Simulation summary

Mg2LaCd3 (Amm2); PET-OMat-S (machine-learned potential) (remark: doubtful: the cell and its end members may not have kept one structure); MgLa2–MgCd2 mixing energy (I4/mmm endmembers as reference) -116.8 meV atom⁻¹